| crystal | symmetry | case | functional | remark | mean electron mass [m_e] |
|---|---|---|---|---|---|
| h-boron nitride | P6$_{3}$/mmc | (0001) plane strained biaxially by +3%, remaining dimensions unchanged | GFN1-xTB (tight binding) | - | 0.74 |
| Ba3ZrTi2O9 | Cmm2 | +1.6% biaxial strain in the (100) plane | LAK | - | 0.74 |
| H$_{2}$CdSnO$_{4}$ | Pm | at the lattice parameters of H$_{2}$CdGeO$_{4}$ | DFT-PBEsol | - | 0.28 |
| ZrGe2SiO8 | C2/m | - | DFT-r2SCAN | - | 0.42 |
| Ce3ZrO8 | C2/c | +2.4% biaxial strain in the (010) plane | DFT-PBEsol | doubtful | 8.64 |
| Mo2S3Se | P3m1 | +1.5% biaxial strain in the (0001) plane | LAK | - | 0.62 |
| GaAlN$_{2}$ | P3m1 | +1% strain applied along the [1$\bar{1}$00] axis | PBEsol+D3 | - | 0.23 |
| hafnium disulfide | - | atomically thin sheet | DFT-PBEsol | - | 0.40 |
| ScLuO$_{3}$ | P$\bar{3}$m1 | - | RPBE | - | 1.21 |
| LaSb$_{5}$O$_{12}$ | R$\bar{3}$m | - | DFT (LDA) | - | 1.18 |
| Al$_{4}$SbAs$_{2}$P | P$\bar{4}$2m | - | DFT (LDA) | - | 0.20 |
| GaIn3O6 | R3 | - | DFT (LDA) | - | 0.18 |